| compound | space group | system | theory | remark | result |
|---|---|---|---|---|---|
| cobalt disilicide (CoSi2) | Fm-3m | freestanding (110) thin film (t = 0.38 nm), 2 atomic layers, 300 K, current along [1-10] | RPBE on rescaled r2SCAN geometries | not checked against measurements | ballistic conductance per unit width G/W 3.98 G₀/nm; ballistic conductance per unit cross-sectional area 0.810 ×10¹⁵ S/m²; ballistic conductance per unit area relative to bulk 1.03; conductivity normalised by its bulk value at the same constant τ 0.669 |
| osmium (Os) | P6_3/mmc | freestanding (0001) thin film (t = 0.65 nm), 3 atomic layers, 300 K, current along [1-100] | PBEsol + non-self-consistent spin-orbit coupling on rescaled r2SCAN geometries | not checked against measurements | ballistic conductance per unit width G/W 12.0 G₀/nm; ballistic conductance per unit cross-sectional area 1.45 ×10¹⁵ S/m²; ballistic conductance per unit area relative to bulk 1.32; conductivity normalised by its bulk value at the same constant τ 1.10 |
| nickel monoaluminide (NiAl) | Pm-3m | freestanding (110) thin film (t = 3.04 nm), 15 atomic layers, with 8.6 H atoms/nm² adsorbed in an ordered layer on the top face, 300 K, current along [001] | RPBE on rescaled r2SCAN geometries | not checked against measurements | Sharvin conductance per unit width with EF shifted by -0.2 eV 33.6 G₀/nm; Sharvin conductance per unit width with EF shifted by -0.1 eV 33.1 G₀/nm; Sharvin conductance per unit width with EF shifted by +0.1 eV 31.2 G₀/nm; Sharvin conductance per unit width with EF shifted by +0.2 eV 29.0 G₀/nm |
| nickel disilicide (NiSi2) | Fm-3m | freestanding (111) thin film (t = 4.97 nm), 48 atomic layers, both faces Si-terminated and cut 0.78 Å above the next Ni layer, 300 K, current along [10-1] | PBEsol on rescaled r2SCAN geometries | not checked against measurements | Sharvin conductance per unit width with EF shifted by -0.2 eV 28.1 G₀/nm; Sharvin conductance per unit width with EF shifted by -0.1 eV 30.3 G₀/nm; Sharvin conductance per unit width with EF shifted by +0.1 eV 33.0 G₀/nm; Sharvin conductance per unit width with EF shifted by +0.2 eV 35.4 G₀/nm |
| iridium (Ir) | Fm-3m | freestanding (110) thin film (t = 1.09 nm), 8 atomic layers, with 9.5 Cl atoms/nm² adsorbed in an ordered layer on the top face, 300 K, current along [001] | DFT-r2SCAN | not checked against measurements; magnetic here, unlike the bulk, perhaps spuriously; functionals differ widely on its moments; the adsorbed atoms are so close that they probably repel and overlap | ballistic conductance per unit width G/W 13.7 G₀/nm; ballistic conductance per unit cross-sectional area 0.976 ×10¹⁵ S/m²; ballistic conductance per unit area relative to bulk 0.483; conductivity normalised by its bulk value at the same constant τ 0.240; percentage of ballistic conductance carried by majority-spin electrons 53 % |
| dipalladium silicide (Pd2Si) | P-62m | freestanding (0001) thin film (t = 0.55 nm), 3 atomic layers, both faces Pd/Si-terminated and cut 1.75 Å above the next Pd/Si layer, 300 K, current along [1-100] | PBEsol + non-self-consistent spin-orbit coupling on rescaled r2SCAN geometries | not checked against measurements | ballistic conductance per unit width G/W 4.69 G₀/nm; ballistic conductance per unit cross-sectional area 0.672 ×10¹⁵ S/m²; ballistic conductance per unit area relative to bulk 1.96; conductivity normalised by its bulk value at the same constant τ 1.13 |
| PtAl intermetallic | P2_13 | freestanding (111) thin film (t = 0.84 nm), 12 atomic layers, unlike faces with the top one Pt-terminated and cut 0.87 Å above the next Al layer, 300 K, current along [10-1] | PBEsol on rescaled r2SCAN geometries | not checked against measurements | Sharvin conductance per unit width with EF shifted by -0.2 eV 3.88 G₀/nm; Sharvin conductance per unit width with EF shifted by -0.1 eV 3.59 G₀/nm; Sharvin conductance per unit width with EF shifted by +0.1 eV 2.14 G₀/nm; Sharvin conductance per unit width with EF shifted by +0.2 eV 2.44 G₀/nm |
| platinum (Pt) | Fm-3m | freestanding (100) thin film (t = 1.76 nm), 9 atomic layers, 300 K, current along [001] | r2SCAN on rescaled PBEsol geometries | not checked against measurements | ballistic conductance per unit width G/W 36.5 G₀/nm; ballistic conductance per unit cross-sectional area 1.59 ×10¹⁵ S/m²; ballistic conductance per unit area relative to bulk 0.770; conductivity normalised by its bulk value at the same constant τ 0.564 |
| copper (Cu) | Fm-3m | freestanding (110) thin film (t = 0.76 nm), 6 atomic layers, with 5.5 Cl atoms/nm² adsorbed in an ordered layer on the top face, 300 K, current along [001] | RPBE on rescaled r2SCAN geometries | not checked against measurements | ballistic conductance per unit width G/W 8.00 G₀/nm; ballistic conductance per unit cross-sectional area 0.796 ×10¹⁵ S/m²; ballistic conductance per unit area relative to bulk 0.757; conductivity normalised by its bulk value at the same constant τ 0.578; ballistic conductance relative to the clean film along the same crystal direction 0.813 |
| IrAl intermetallic | Pm-3m | freestanding (111) thin film (t = 1.12 nm), 13 atomic layers, both faces Al-terminated, 300 K, current along [1-21] | DFT-r2SCAN | not checked against measurements | ballistic conductance per unit width G/W 7.70 G₀/nm; ballistic conductance per unit cross-sectional area 0.531 ×10¹⁵ S/m²; ballistic conductance per unit area relative to bulk 1.72; conductivity normalised by its bulk value at the same constant τ 1.33 |
| tungsten silicide (WSi2) | I4/mmm | freestanding (001) thin film (t = 1.95 nm), 15 atomic layers, both faces Si-terminated and cut 1.29 Å above the next W layer, 300 K, current along [010] | PBEsol + non-self-consistent spin-orbit coupling on rescaled r2SCAN geometries | not checked against measurements | Sharvin conductance per unit width with EF shifted by -0.2 eV 8.94 G₀/nm; Sharvin conductance per unit width with EF shifted by -0.1 eV 6.46 G₀/nm; Sharvin conductance per unit width with EF shifted by +0.1 eV 7.06 G₀/nm; Sharvin conductance per unit width with EF shifted by +0.2 eV 8.82 G₀/nm |
| Rh | Fm-3m | free-standing 0.67 nm thick (110) film, 5 atomic layers, with 9.8 F atoms/nm² adsorbed in an ordered layer on the top face, 300 K, current along [001] | PBEsol on rescaled r2SCAN geometries | not checked against measurements; functionals differ widely on its moments | ballistic conductance per unit width G/W 8.88 G₀/nm; ballistic conductance per unit cross-sectional area 1.03 ×10¹⁵ S/m²; ballistic conductance per unit area relative to bulk 0.430; conductivity normalised by its bulk value at the same constant τ 0.170; ballistic conductance relative to the clean film along the same crystal direction 0.653 |
| elemental ruthenium (Ru) | P6_3/mmc | freestanding (0001) thin film (t = 0.64 nm), 3 atomic layers, 300 K, current along [1-100] | PBEsol + non-self-consistent spin-orbit coupling on rescaled r2SCAN geometries | not checked against measurements | Sharvin conductance per unit width with EF shifted by -0.2 eV 11.7 G₀/nm; Sharvin conductance per unit width with EF shifted by -0.1 eV 12.4 G₀/nm; Sharvin conductance per unit width with EF shifted by +0.1 eV 13.5 G₀/nm; Sharvin conductance per unit width with EF shifted by +0.2 eV 13.8 G₀/nm |
| ruthenium monosilicide (RuSi) | Pm-3m | freestanding (100) thin film (t = 0.73 nm), 5 atomic layers, both faces Si-terminated, 300 K, current along [010] | RPBE on rescaled r2SCAN geometries | not checked against measurements | Sharvin conductance per unit width with EF shifted by -0.2 eV 7.87 G₀/nm; Sharvin conductance per unit width with EF shifted by -0.1 eV 8.55 G₀/nm; Sharvin conductance per unit width with EF shifted by +0.1 eV 7.67 G₀/nm; Sharvin conductance per unit width with EF shifted by +0.2 eV 7.29 G₀/nm |
| elemental tantalum (Ta) | Im-3m | freestanding (111) thin film (t = 1.15 nm), 12 atomic layers, 300 K, current along [10-1] | PBEsol + non-self-consistent spin-orbit coupling on rescaled r2SCAN geometries | not checked against measurements; functionals differ widely on its moments | Sharvin conductance per unit width with EF shifted by -0.2 eV 10.0 G₀/nm; Sharvin conductance per unit width with EF shifted by -0.1 eV 8.46 G₀/nm; Sharvin conductance per unit width with EF shifted by +0.1 eV 6.33 G₀/nm; Sharvin conductance per unit width with EF shifted by +0.2 eV 7.09 G₀/nm |
| molybdenum monophosphide (MoP) | P-6m2 | freestanding (0001) thin film (t = 0.48 nm), 3 atomic layers, both faces Mo-terminated, 300 K, current along [1-100] | PBEsol + non-self-consistent spin-orbit coupling on rescaled r2SCAN geometries | not checked against measurements | Sharvin conductance per unit width with EF shifted by -0.2 eV 8.51 G₀/nm; Sharvin conductance per unit width with EF shifted by -0.1 eV 7.64 G₀/nm; Sharvin conductance per unit width with EF shifted by +0.1 eV 7.86 G₀/nm; Sharvin conductance per unit width with EF shifted by +0.2 eV 8.28 G₀/nm |
| molybdenum (Mo) | Im-3m | freestanding (100) thin film (t = 1.1 nm), 7 atomic layers, with 10.1 N atoms/nm² adsorbed in an ordered layer on the top face, 300 K, current along [001] | PBEsol on rescaled r2SCAN geometries | not checked against measurements | Sharvin conductance per unit width with EF shifted by -0.2 eV 11.1 G₀/nm; Sharvin conductance per unit width with EF shifted by -0.1 eV 11.1 G₀/nm; Sharvin conductance per unit width with EF shifted by +0.1 eV 13.1 G₀/nm; Sharvin conductance per unit width with EF shifted by +0.2 eV 13.0 G₀/nm |
| ruthenium monoaluminide (RuAl) | Pm-3m | freestanding (111) thin film (t = 1.81 nm), 21 atomic layers, both faces Al-terminated, 300 K, current along [1-21] | PBEsol on rescaled r2SCAN geometries | not checked against measurements | ballistic conductance per unit width G/W 18.7 G₀/nm; ballistic conductance per unit cross-sectional area 0.804 ×10¹⁵ S/m²; ballistic conductance per unit area relative to bulk 0.585; conductivity normalised by its bulk value at the same constant τ 0.329 |
| titanium(III) nitride (TiN) | Fm-3m | freestanding (100) thin film (t = 0.64 nm), 3 atomic layers, with 5.6 F atoms/nm² adsorbed in an ordered layer on the top face, 300 K, current along [011] | PBEsol on rescaled r2SCAN geometries | not checked against measurements | Sharvin conductance per unit width with EF shifted by -0.2 eV 7.47 G₀/nm; Sharvin conductance per unit width with EF shifted by -0.1 eV 7.35 G₀/nm; Sharvin conductance per unit width with EF shifted by +0.1 eV 7.65 G₀/nm; Sharvin conductance per unit width with EF shifted by +0.2 eV 8.66 G₀/nm |
| cobalt monoaluminide (CoAl) | Pm-3m | freestanding (110) thin film (t = 1.2 nm), 6 atomic layers, with 8.9 H atoms/nm² adsorbed in an ordered layer on the top face, 300 K, current along [1-10] | RPBE on rescaled PBEsol geometries | not checked against measurements | Sharvin conductance per unit width with EF shifted by -0.2 eV 7.17 G₀/nm; Sharvin conductance per unit width with EF shifted by -0.1 eV 7.14 G₀/nm; Sharvin conductance per unit width with EF shifted by +0.1 eV 5.99 G₀/nm; Sharvin conductance per unit width with EF shifted by +0.2 eV 6.17 G₀/nm |
| nickel monosilicide (NiSi) | Pnma | freestanding (010) thin film (t = 1.84 nm), 11 atomic layers, 300 K, current along [100] | PBEsol on rescaled r2SCAN geometries | not checked against measurements | ballistic conductance per unit width G/W 14.5 G₀/nm; ballistic conductance per unit cross-sectional area 0.614 ×10¹⁵ S/m²; ballistic conductance per unit area relative to bulk 0.939; conductivity normalised by its bulk value at the same constant τ 0.709 |
| titanium disilicide (TiSi2) | Fddd | freestanding (010) thin film (t = 1.85 nm), with a the shortest axis and c the longest, 27 atomic layers, both faces Si-terminated and cut 0.72 Å above the next Ti layer, 300 K, current along [100] | DFT-r2SCAN | not checked against measurements | Sharvin conductance per unit width with EF shifted by -0.2 eV 14.8 G₀/nm; Sharvin conductance per unit width with EF shifted by -0.1 eV 14.0 G₀/nm; Sharvin conductance per unit width with EF shifted by +0.1 eV 11.6 G₀/nm; Sharvin conductance per unit width with EF shifted by +0.2 eV 10.8 G₀/nm |
| tungsten monocarbide (WC) | P-6m2 | freestanding (0001) thin film (t = 2.98 nm), 21 atomic layers, both faces W-terminated, 300 K, current along [1-100] | DFT-r2SCAN | not checked against measurements | Sharvin conductance per unit width with EF shifted by -0.2 eV 14.9 G₀/nm; Sharvin conductance per unit width with EF shifted by -0.1 eV 13.4 G₀/nm; Sharvin conductance per unit width with EF shifted by +0.1 eV 9.77 G₀/nm; Sharvin conductance per unit width with EF shifted by +0.2 eV 8.91 G₀/nm |
| metallic silver (Ag) | Fm-3m | freestanding (111) thin film (t = 1.9 nm), 8 atomic layers, 300 K, current along [10-1] | DFT-r2SCAN | not checked against measurements | ballistic conductance per unit width G/W 22.0 G₀/nm; ballistic conductance per unit cross-sectional area 0.900 ×10¹⁵ S/m²; ballistic conductance per unit area relative to bulk 0.992; conductivity normalised by its bulk value at the same constant τ 0.952 |
| cobalt monosilicide (CoSi) | P2_13 | freestanding (100) thin film (t = 1.31 nm), 24 atomic layers, both faces Co/Si-terminated and cut 0.87 Å above the next Co/Si layer, 300 K, current along the more conductive in-plane <100> axis | DFT-r2SCAN | not checked against measurements; magnetic here, unlike the bulk, perhaps spuriously; functionals differ widely on its moments | Sharvin conductance per unit width with EF shifted by -0.2 eV 4.12 G₀/nm; Sharvin conductance per unit width with EF shifted by -0.1 eV 3.42 G₀/nm; Sharvin conductance per unit width with EF shifted by +0.1 eV 4.11 G₀/nm; Sharvin conductance per unit width with EF shifted by +0.2 eV 3.62 G₀/nm |
| cobalt metal (Co) | P6_3/mmc | freestanding (0001) thin film (t = 1.39 nm), 7 atomic layers, 300 K, current along [1-100] | r2SCAN on rescaled PBEsol geometries | not checked against measurements | ballistic conductance per unit width G/W 19.5 G₀/nm; ballistic conductance per unit cross-sectional area 1.08 ×10¹⁵ S/m²; ballistic conductance per unit area relative to bulk 1.05; conductivity normalised by its bulk value at the same constant τ 1.10; percentage of ballistic conductance carried by majority-spin electrons 49 % |
| columbium (Nb) | Im-3m | freestanding (100) thin film (t = 1.83 nm), 11 atomic layers, 300 K, current along [001] | PBEsol on rescaled r2SCAN geometries | not checked against measurements | ballistic conductance per unit width G/W 28.8 G₀/nm; ballistic conductance per unit cross-sectional area 1.24 ×10¹⁵ S/m²; ballistic conductance per unit area relative to bulk 0.625; conductivity normalised by its bulk value at the same constant τ 0.494 |
| copper dialuminide (CuAl2) | I4/mcm | freestanding (110) thin film (t = 1.98 nm), 19 atomic layers, both faces Al-terminated and cut 0.77 Å above the next Cu layer, 300 K, current along [001] | PBEsol on rescaled r2SCAN geometries | not checked against measurements | Sharvin conductance per unit width with EF shifted by -0.2 eV 25.0 G₀/nm; Sharvin conductance per unit width with EF shifted by -0.1 eV 25.9 G₀/nm; Sharvin conductance per unit width with EF shifted by +0.1 eV 27.2 G₀/nm; Sharvin conductance per unit width with EF shifted by +0.2 eV 26.3 G₀/nm |
| zirconium(III) nitride (ZrN) | Fm-3m | freestanding (100) thin film (t = 0.46 nm), 2 atomic layers, 300 K, current along [001] | PBEsol + non-self-consistent spin-orbit coupling on rescaled r2SCAN geometries | not checked against measurements | ballistic conductance per unit width G/W 7.34 G₀/nm; ballistic conductance per unit cross-sectional area 1.25 ×10¹⁵ S/m²; ballistic conductance per unit area relative to bulk 1.19; conductivity normalised by its bulk value at the same constant τ 0.922 |
| wolfram (W) | Im-3m | freestanding (110) thin film (t = 1.12 nm), 5 atomic layers, 300 K, current along [1-1-1] | DFT-r2SCAN | not checked against measurements | Sharvin conductance per unit width with EF shifted by -0.2 eV 15.3 G₀/nm; Sharvin conductance per unit width with EF shifted by -0.1 eV 15.4 G₀/nm; Sharvin conductance per unit width with EF shifted by +0.1 eV 17.5 G₀/nm; Sharvin conductance per unit width with EF shifted by +0.2 eV 18.8 G₀/nm |
| Al | Fm-3m | free-standing 1.84 nm thick (111) film, 8 atomic layers, 300 K, current along [1-21] | RPBE on rescaled r2SCAN geometries | not checked against measurements | Sharvin conductance per unit width with EF shifted by -0.2 eV 29.7 G₀/nm; Sharvin conductance per unit width with EF shifted by -0.1 eV 30.1 G₀/nm; Sharvin conductance per unit width with EF shifted by +0.1 eV 29.5 G₀/nm; Sharvin conductance per unit width with EF shifted by +0.2 eV 29.3 G₀/nm |
| moly disilicide (MoSi2) | I4/mmm | freestanding (110) thin film (t = 1.13 nm), 5 atomic layers, with 5.6 H atoms/nm² adsorbed in an ordered layer on the top face, 300 K, current along [1-10] | PBEsol on rescaled r2SCAN geometries | not checked against measurements | ballistic conductance per unit width G/W 4.76 G₀/nm; ballistic conductance per unit cross-sectional area 0.326 ×10¹⁵ S/m²; ballistic conductance per unit area relative to bulk 2.68; conductivity normalised by its bulk value at the same constant τ 2.03; ballistic conductance relative to the clean film along the same crystal direction 0.802 |